DFT results

HSE06+D3 run on Sb₂S₃ (space group R3̄m) finished: theoretical least direct gap = 0.59 eV, density = 4.90 g/cm³, energy above competing phases = 87 meV/atom; vs experimental value: Sb2S3 (Pnma): smallest direct gap 1.72 eV (single crystal, optical absorption); Sb2S3 (black, Pnma): density 4.64 g/cm³ (298 K)